| crystal | system | theory | remark | quadrupole coupling C_Q of ¹⁷O [MHz] |
|---|---|---|---|---|
| InGaZnO4 (amorphous) | O atom (bonded to 2 In, 1 Ga and 1 Zn; to 1 In, 1 Ga and 1 Zn without the defect; 3.55 Å from the defect) at an O vacancy holding one H (charge +1; as H on metal; the missing O was bonded to 1 In and 3 Zn; nearest metals Zn at 1.9 Å, Zn at 2.0 Å, In at 2.0 Å, Zn at 2.8 Å and Zn at 3.3 Å) | LAK on r²SCAN geometries | such values missed their lab check; a learned potential made the glass; includes a lasting rearrangement of the glass | -2.91 |